First-principles data

When a neutral missing In atom (site 3 of 4) in In2SeS (P3m1, trigonal) (32-atom cell) is calculated with PBE+D3(BJ) (remark: doubtful: the moment doesn't fit the electron count, so bands are partly filled on this k-mesh), the net spin moment of the cell is 0.555 μB and the largest spin moment on one atom is 0.050 μB.